Simulation summary

* gallium dangling bond back-bonded to three nitrogen atoms near the interface of HfO2 with the (0001) surface of GaN, 0.7 Å into the GaN from interface 1, the Ga face, (0001), of GaN against HfO2, total charge +1, reaction: Ga-H + H on an anion → bare Ga + H2: HSE (remark: one path at one site in one model; not checked against measurements) forward activation energy 0.81 eV, reverse barrier 0.38 eV, energy of reaction (final minus initial state) 0.43 eV
* AlB2-type hafnium diboride: optB88-vdW//rev-vdW-DF2 (remark: not checked against measurements) ΔfH at T = 298 K within the harmonic approximation -0.997 eV per atom
* gaseous trimethyl(pyrrolidino)silane (SiMe3(NC4H8)), C atom (bonded to 2 H and 2 C; one of 2 alike), isolated molecule: HSE06 ΔSCF on r2SCAN+rVV10 geometries vacuum-referenced C 1s core-level binding energy calibrated against one experimental peak 290.41 eV, C 1s chemical shift referenced to the carbon atom bonded to 4 H in the free CH4 molecule -0.43 eV
* CH3CH(CH3)NC(CH3)NC(CH2)CH3* + O* → CH3CH(CH2)NC(CH3)NC(CH2)CH3* + OH* on Cu(111): rev-vdW-DF2 (remark: not checked against measurements) reaction energy with each species adsorbed separately 0.14 eV
* rhombohedral Ni3Se2 (R32), r2SCAN structure: GGA-PBEsol areal ballistic conductance for transport normal to the (0001) plane 0.373 ×10¹⁵ S/m², areal ballistic conductance for transport normal to the (10-10) plane 0.390 ×10¹⁵ S/m², areal ballistic conductance for transport normal to the (11-20) plane 0.389 ×10¹⁵ S/m², areal ballistic conductance for transport normal to the (10-11) plane 0.397 ×10¹⁵ S/m²
* the reaction Ir(acac)2* → Ir(CH3C(O)CC(CH3)O)(acac)* + H* on Ir(111), acac: acetylacetonate: harmonic transition-state theory on RPBE//rev-vdW-DF2 base-10 logarithm of the forward reaction rate constant in s⁻¹ at 200 °C 2.8, base-10 logarithm of the forward reaction rate constant in s⁻¹ at 300 °C 4.4, base-10 logarithm of the forward reaction rate constant in s⁻¹ at 400 °C 5.5, log10 kb (s⁻¹ per site, unit coverages) at 300 °C -1.4
* amorphous oxide of In and Ga in the atomic ratio 3:1, O atom (bonded to 1 In and 2 Ga; 2.98 Å from the defect) at an O vacancy (charge +2; the missing O was bonded to 1 In and 2 Ga; nearest metals Ga at 2.0 Å, Ga at 2.1 Å, In at 2.2 Å, Ga at 3.2 Å and In at 3.2 Å): HSE06 on r2SCAN geometries (remark: such values missed their lab check; a learned potential made the glass; the sign means little, as η is near 1) electric quadrupole coupling constant C_Q of the O-17 nucleus 4.85 MHz
* non-crystalline In–Ga–Zn oxide with [In]:[Ga]:[Zn] = 1:1:2, O atom (bonded to 1 In and 3 Zn; to 1 In, 1 Ga and 2 Zn without the defect; 2.35 Å from the defect) at an O vacancy (charge +2; the missing O was bonded to 1 In, 1 Ga and 2 Zn; nearest metals Zn at 1.8 Å, In at 2.3 Å, Zn at 2.5 Å, Zn at 3.0 Å and Ga at 3.1 Å): r²SCAN (remark: not checked against measurements; a learned potential made the glass; includes a lasting rearrangement of the glass; without the cell's charged background, about 0.2 eV higher per unit of positive charge; with the core hole its sign may differ) O 1s XPS binding energy shift (initial-state approximation) referenced to the mean of all O sites in the defect-free film 0.12 eV, initial-state O 1s core-level binding energy shift relative to the same atom in the defect-free structure 0.30 eV
* amorphous HfO2 network, reaction Hf-O + NH3 → Hf-NH2 + H-O of one molecule with one Hf-O bond, at one 1.92 Å bond picked for a low transition state and for a low product, with the attacked Hf bonded to 7 O, and the leaving O to 2 Hf at an angle of 113° to the bond, in the product: r2SCAN+rVV10 (remark: a learned potential made the glass; other bonds change too; the attacked bond doesn't fully break) atoms-in-molecules (AIM) charge on the Hf undergoing attack 2.63 e, atoms-in-molecules (AIM) net charge of the leaving oxygen -1.28 e, Bader charge of the nitrogen from the molecule -1.43 e, partial charge (Bader) on the transferred H 0.62 e
* layered hexagonal (held flat) AlN with In on 25% of the cation sites, stress-free, one quasi-random Al36In12N48 cell: r2SCAN+rVV10 (remark: not checked against measurements) cell length a 3.390 Å, unit-cell parameter c 4.412 Å
* α-cristobalite SiO2(101) with 4.9 F per nm², after replacing 0.6 O per nm² by 2 F each, reaction O(surface) + F2(g) → 2 F(surface) + 1/2 O2(g), 1.63 nm² cell: r2SCAN+rVV10 (remark: not checked against measurements) cumulative average reaction energy up to this coverage, starting from zero -3.97 eV
* Σ3 (111)[1-10] symmetric tilt grain boundary in diamond-cubic Si: r²SCAN (remark: not checked against measurements) γGB 0.018 J/m2, grain-boundary free volume per unit area 0.02 Å
* underdense amorphous InGaZnO4 of density 5.53 g/cm³, Ga atom (bonded to 4 O at 1.82 to 1.91 Å), defect-free, quenched sample 4: HSE06 on r2SCAN geometries (remark: such values missed their lab check; a learned potential made the glass) gallium-71 quadrupolar coupling C_Q -19.4 MHz
* CaPdIn (Pnma, no. 62), r2SCAN structure, axes b < a < c: HSE product of bulk resistivity and electron mean free path for current along a, with constant mean free path 19.4 ×10⁻¹⁶ Ω m², b-axis ρ₀λ figure of merit in the constant-mean-free-path approximation 11.6 ×10⁻¹⁶ Ω m², ρλ along the c axis at constant λ 23.6 ×10⁻¹⁶ Ω m², resistivity times electron mean free path (same λ for all states, from the directional mean of the conductivity) 16.6 ×10⁻¹⁶ Ω m²
* Ru(0001), with a quarter layer of O in hcp hollows (2×2), Al atom (bonded to O and 2 C, and to O of the surface) of intact adsorbed AlMe2(OiPr), coverage 0.99 per nm²: r2SCAN ΔSCF on r2SCAN+rVV10 geometries (remark: its lab check passed, but had no case like this; its calibration, in a metal, may not carry over) Al 2p3/2 BE (vs. EF, one-point calibration to experiment) 72.59 eV
* the aqueous cleavage of the Si-N bond of Si(NH2)-NH at a corner of the cage Si4(NH)6, whose other corners bear H (a cluster model of silicon nitride) by F⁻, 3 further explicit waters, etchant at 1 mol/L, associative path: B3LYP-D4/C-PCM (remark: this method missed its lab check; ωB97M-V's Si-N barriers are far below those from measured etch rates) free energy difference at 25 °C between the two points that fix the ωB97M-V barrier (upper minus lower) 52.7 kJ mol⁻¹
* Mo3Si film grown by thermal ALD from sequential Mo(C6H6)2 and SiH3N(CH3)2 exposures, in that order, on Si-terminated Mo3Si(110), doses: 10 Pa for 2 s then 100 Pa for 10 s, with 5 s purges: a mean-field microkinetic model on RPBE//rev-vdW-DF2 (worse than guessing on published processes) (remark: this model missed its lab check; the model has no sink for the precursor's carbon, so any that stays limits growth; no growth of Mo3Si; that may be false, as this functional puts deposition too far uphill) net growth per cycle of molybdenum at a deposition temperature of 100 °C 0.00 atoms/nm², net growth per cycle of silicon at a deposition temperature of 100 °C 0.00 atoms/nm², net growth per cycle of molybdenum at a deposition temperature of 200 °C 0.00 atoms/nm², net growth per cycle of silicon at a deposition temperature of 200 °C 0.00 atoms/nm², net growth per cycle of molybdenum at a deposition temperature of 300 °C 0.00 atoms/nm², net growth per cycle of silicon at a deposition temperature of 300 °C 0.00 atoms/nm²
* non-crystalline In–Ga–Zn oxide with [In]:[Ga]:[Zn] = 5:1:6, O atom (neighbours Zn at 1.93 Å (which has 4 O), In at 2.08 Å (5 O), In at 2.19 Å (6 O)), defect-free, quenched sample 3, 1 eV broadening, energy scale calibrated to ZnO's measured peak: LAK with a full core hole on r2SCAN geometries (remark: not checked against measurements; a learned potential made the glass) X-ray absorption cross-section σ at O K-edge peak 1 of 4 0.63 Mb, O K-edge absorption cross section at the 2nd of 4 peaks 0.62 Mb, photoabsorption cross-section σ at the 3rd of 4 O K-edge peaks 0.77 Mb, O K-edge absorption cross section at the 4th of 4 peaks 0.45 Mb
* electron-impact ion-pair formation from gas-phase NbO(OH) giving Nb(OH)⁺ and O⁻: PBE0-D3(BJ)//ωB97X-D3(BJ) (remark: not checked against measurements) thermochemical onset at 0 K 12.48 eV
* Ba-site-substituted BaTiO3 in the perovskite structure (1 Ca per 8 f.u.), stress-free, space group R3m: DD-PBE0 on r2SCAN+rVV10 geometries (remark: not checked against measurements; functionals give different space groups) calculated band-gap energy 3.83 eV
* an adlayer of Cp on Al/Sc-terminated Al3Sc(111), 1.16 nm² cell: RPBE//rev-vdW-DF2 (remark: not checked against measurements) E_form per adsorbate (mean, 0.9 nm⁻², reference states CH4(g), H2(g)) 5.83 eV, E_form per adsorbate (mean, 1.7 nm⁻², reference states CH4(g), H2(g)) 5.96 eV, E_form per adsorbate (mean, 2.6 nm⁻², reference states CH4(g), H2(g)) 6.10 eV
* amorphous oxide of In and Zn in the atomic ratio 2:1, O atom (bonded to 4 In; to 3 In without the defect; 3.36 Å from the defect) at interstitial H (charge -1; as a hydroxyl; nearest metals In at 2.5 Å, Zn at 2.6 Å, In at 2.7 Å, In at 2.9 Å and In at 2.9 Å): r²SCAN (remark: such values missed their lab check; a learned potential made the glass; it may ionize in a larger cell; metals trap two of the electrons, and in HSE06 such forms are almost never as stable as charge +1; includes a lasting rearrangement of the glass) electric quadrupole coupling constant C_Q of the O-17 nucleus -3.07 MHz, electric-field-gradient (EFG) asymmetry η 0.58
* regular Si-O bond near the interface of HfO2/SiO2 on Si0.75Ge0.25(001) strained to Si, 0.5 Å into the amorphous SiO2 from interface 1, the upper (001) face of Si0.75Ge0.25 against SiO2, total charge 0, reaction: Si-O + HF → Si-F + H-O: HISS + transition-state theory with a kT/h prefactor (remark: one path at one site in one model; may include a change elsewhere in the stack; not checked against measurements) base-10 logarithm of the zero-point-corrected forward rate in s⁻¹ at 125 °C 0.8, base-10 logarithm of the zero-point-corrected forward rate in s⁻¹ at 400 °C 6.0, log10 of the ZPE-corrected reverse rate constant in s⁻¹ at 125 °C -0.8, log10 of the ZPE-corrected reverse rate constant in s⁻¹ at 400 °C 5.0
* amorphous oxide of In and Zn in the atomic ratio 5:1, In atom (bonded to 6 O at 2.11 to 2.59 Å), defect-free, quenched sample 1: r²SCAN (remark: such values missed their lab check, which had only other elements; a learned potential made the glass) C_Q(¹¹⁵In) -204 MHz, electric-field-gradient (EFG) asymmetry η 0.49